Computed values

MoSeS [P-3m1], sheet, 1 layer
functional: PET-MAD-S 1.6+D3(BJ) (machine-learned potential)
cleavage energy: 0.43 J m-2

AgBi2S3Br [P21/m], (010) surface, 6.0 Å film
functional: PBE+D3(BJ)
ionization potential: 5.68 eV

L12 HfAl3 [Pm-3m]
functional: DFT (PBE)
electronic density of states near the Fermi level (within about 0.2 eV): 0.445 states/eV per atom

AlClO [Pmmn, #59], two-dimensional structure, 2 layers
functional: PBE+D3(BJ)
calculated bandgap: 5.78 eV

ordered InSe0.5S0.5 [R3m, #160], two-dimensional structure, 3 layers
functional: DFT (LDA)
remark: doubtful
electron affinity (EA): 5.02 eV

AgInNi [I4mm, #107], (100)-oriented surface, 9.4 Å film
functional: RPBE
E_vac − EF: 4.06 eV

ordered Mo0.75W0.25S2 [Imm2, #44], neutral S monovacancy (site 2 of 4), 24-atom cell, from the pure elements
functional: DFT (LDA)
remark: doubtful: it includes the strain energy of another functional's geometry
defect formation energy: 3.48 eV

HfIr3Co3As4 [Amm2]
functional: DFT (r2SCAN)
electronic density of states near the Fermi level (within about 0.4 eV): 0.577 states/eV per atom

FePd [R-3m, #166], neutral Fe monovacancy, 32-atom cell, Fe-rich
functional: DFT (PBE)
defect formation energy: 1.27 eV

HfPtS2Se2 [Imm2, #44], (110)-oriented surface, 10.6 Å film
functional: BLYP
ionization potential: 5.37 eV

AsNaZn [P4/nmm, #129]
functional: DFT (PBE)
volume: 20.9 Å³ per atom

CdSb [Pbca], (001) surface, 4.4 Å film
functional: DFT (r2SCAN)
ionization potential: 4.66 eV